* hexagonal Rh₂Sr in P6₃/mmc, hexagonal, (101̄0)-oriented surface, d_slab = 9.3 Å: r2SCAN meta-GGA avg. NN distance rNN 2.788 Å, extent of the slab's atomic coordinates along the surface normal 8.284 Å, minimum atomic pair distance r_min 2.604 Å
* orthorhombic RhIr in Pmmn, orthorhombic, (100)-oriented surface, d_slab = 12.1 Å: r2SCAN meta-GGA avg. NN distance rNN 2.618 Å, extent of the slab's atomic coordinates along the surface normal 10.63 Å, minimum atomic pair distance r_min 2.552 Å
* tetragonal In₄IrSc₅ in P4/mmm, tetragonal, (110)-oriented surface, d_slab = 4.5 Å: GGA-PBEsol avg. NN distance rNN 2.934 Å, extent of the slab's atomic coordinates along the surface normal 2.363 Å, minimum atomic pair distance r_min 2.610 Å
* mitrofanovite Pt₃Te₄, (112̄0)-oriented surface, d_slab = 8.0 Å: r2SCAN meta-GGA avg. NN distance rNN 2.599 Å, extent of the slab's atomic coordinates along the surface normal 6.347 Å, minimum atomic pair distance r_min 2.574 Å
* trigonal Al₃Ru₆TaTi₂ in P3̄m1, trigonal, (101̄0)-oriented surface, d_slab = 3.7 Å: r2SCAN meta-GGA avg. NN distance rNN 2.445 Å, extent of the slab's atomic coordinates along the surface normal 2.535 Å, minimum atomic pair distance r_min 2.222 Å
* monoclinic MgSbSe₂I in C2/m, monoclinic, (100)-oriented surface, d_slab = 13.2 Å: HSE06 hybrid DFT avg. NN distance rNN 2.662 Å, extent of the slab's atomic coordinates along the surface normal 11.62 Å, minimum atomic pair distance r_min 2.514 Å
* RbLiCd3O4 in Cm, (010) surface, 3.7 Å film: GGA-PBEsol avg. NN distance rNN 2.051 Å, extent of the slab's atomic coordinates along the surface normal 4.452 Å, minimum atomic pair distance r_min 1.859 Å
* MgVCo2 in P4/mmm, (110) surface, 4.0 Å film: r2SCAN meta-GGA (remark: doubtful) avg. NN distance rNN 2.390 Å, extent of the slab's atomic coordinates along the surface normal 2.501 Å, minimum atomic pair distance r_min 2.289 Å
* Sn₄Au₅Cu, (110) slab, about 12 Å thick, with silver in place of the outermost tin: GGA-PBEsol avg. NN distance rNN 2.663 Å, separation of the outermost nuclei along the surface normal 9.837 Å, substituent–host NN distance in the slab 2.713 Å
* tetragonal VHfGe in P4/nmm, tetragonal, (100)-oriented surface, d_slab = 7.3 Å: r2SCAN meta-GGA avg. NN distance rNN 2.588 Å, extent of the slab's atomic coordinates along the surface normal 5.777 Å, minimum atomic pair distance r_min 2.507 Å
* monoclinic HZO (HfZrO₄) in Pc, monoclinic, (010)-oriented surface, d_slab = 15.1 Å: GGA-PBEsol avg. NN distance rNN 2.058 Å, extent of the slab's atomic coordinates along the surface normal 14.29 Å, minimum atomic pair distance r_min 1.959 Å
* hexagonal Ga₂Cu₄ZrSc in P6̄m2, hexagonal, (112̄0)-oriented surface, d_slab = 4.2 Å: r2SCAN meta-GGA avg. NN distance rNN 2.597 Å, extent of the slab's atomic coordinates along the surface normal 2.689 Å, minimum atomic pair distance r_min 2.580 Å
* tetragonal CuNi₄Co in P4/mmm, tetragonal, (101)-oriented surface, d_slab = 7.2 Å: GGA-PBEsol avg. NN distance rNN 2.375 Å, extent of the slab's atomic coordinates along the surface normal 6.130 Å, minimum atomic pair distance r_min 2.318 Å
* triclinic La₆CN₂ in P1̄, triclinic, (110)-oriented surface, d_slab = 9.2 Å: GGA-PBEsol avg. NN distance rNN 2.421 Å, extent of the slab's atomic coordinates along the surface normal 6.756 Å, minimum atomic pair distance r_min 2.325 Å
* rhombohedral Zn₄AgAu₃ in R3̄m, rhombohedral, (112̄0)-oriented surface, d_slab = 6.6 Å: r2SCAN meta-GGA avg. NN distance rNN 2.664 Å, extent of the slab's atomic coordinates along the surface normal 4.802 Å, minimum atomic pair distance r_min 2.630 Å
* orthorhombic Zn₄Ag in Immm, orthorhombic, (001)-oriented surface, d_slab = 13.6 Å: r2SCAN meta-GGA avg. NN distance rNN 2.657 Å, extent of the slab's atomic coordinates along the surface normal 12.36 Å, minimum atomic pair distance r_min 2.594 Å